Computed values

Compound & Symmetry & System & Theory & Remark & Theoretical largest gap near E_F [eV] & Theoretical E_gap (HOMO-LUMO) [eV] \\
\hline
monoclinic Mg₄CdZn₃O₈ & Pm, No. 6 & - & DFT-PBEsol & - & 1.408 & 1.408 \\
trigonal HfSn₂S₃Se₃ & P3m1, No. 156 & Te on the S site (TeS) (site 2 of 3), on 1 of 12 sublattice sites & rMS-RPBEl & - & 0.795 & 0.795 \\
NiBi₂F₈ & - & neutral vacant F site (VF) (next to 1 Ni) in a sheet, 33-atom simulation cell & DFT-PBEsol & - & 0.467 & 0.000 \\
rhombohedral Mg₂Cd₂S₃Se & R3m, No. 160 & Au on the Cd site (AuCd) (next to 1 S and 3 Se), on 1 of 8 sublattice sites & DFT-PBEsol & doubtful: the moment doesn't fit the electron count, so bands are partly filled on this k-mesh & 0.818 & 0.000 \\